compound  space group  functional  density of states within about 0.4 eV of the Fermi level [states/eV per atom]  shear modulus (Hill average) [GPa]  Young's modulus (Hill average) [GPa]  elastic constant C11 [GPa]  elastic constant C12 [GPa]  elastic constant C13 [GPa]
trigonal Mg₄Sn₃SiAs₈  P3m1  GGA-PBE  0.166  17.22  45.73  73.46  40.73  23.72